DFT results

Calculations on a surface Ru atom (bonded to 9 Ru, and to Zn of the adsorbate; level with the adsorbate-free surface's top heavy atom; one of 3 alike) beside the adsorbed product of the step ZnEt2 → ZnEt* + Et* on bare Ru(0001) (coverage 0.99 per nm²) with RPBE ΔSCF on r2SCAN+rVV10 geometries (remark: its lab check passed, but had no case like this; the product may have lower forms) yield a Ru 3d5/2 BE (vs. EF, one-point calibration to experiment) of 279.62 eV and an EB(Ru 3d5/2) − EB(substrate Ru 3d5/2) of -0.38 eV. With PBEsol ΔSCF on r2SCAN+rVV10 geometries, we obtain for a surface Ru atom (bonded to 6 Al and 4 Ru, and to Sn of the adsorbate; level with the adsorbate-free surface's top heavy atom) beside reacted SnCl4 (split into Cl2Sn (on Ru) and 2 × Cl (on Al and Ru)) on clean (110)-oriented RuAl surface (adsorbate coverage of 1.00 per nm²) (remark: its lab check passed, but had no case like this; its calibration, in a metal, may not carry over; other products may be lower) a Ru 3d5/2 BE (vs. EF, one-point calibration to experiment) of 278.82 eV.